First-principles data

RPBE gives the (100) surface of rock-salt TaC (Fm-3m) a RPBE molecular adsorption energy of H2O of -0.27 eV.

RPBE gives the (0001) face of Hf-Ti compound HfTi12 (#176) a RPBE molecular adsorption energy of H2O of -0.68 eV.

RPBE gives a (001)-oriented Cs2Pt4Ge3Si surface (#38) a RPBE molecular adsorption energy of H2O of -0.46 eV.

RPBE predicts that the (001) surface of Ta3Nb4B4C4 (Immm) has a RPBE molecular adsorption energy of H2O of -0.26 eV.

RPBE gives the (0001) face of Ca-Ni-Pt compound CaNi5Pt42 (#164) a RPBE molecular adsorption energy of H2O of -0.55 eV.